Computed values

beta-K2CO3 (C2/c) by PBE => mean electron mass 0.60 electron masses
Al3PN2 (Cmc21) by PBE => longest distance from N to its first shell of neighbours 1.951 Å
LiAgSe (P4/nmm), -2% (001) biaxial strain by PBEsol (remark: doubtful: the k-mesh, or the interpolation on it, may be too coarse) => volume 16.8 Å³ per atom
SnMoS₄ (P6̄m2) by PET-OMat-S+D3(BJ) (machine-learned potential) => lowest optical phonon at the zone centre (negative if imaginary) 29.25 cm⁻¹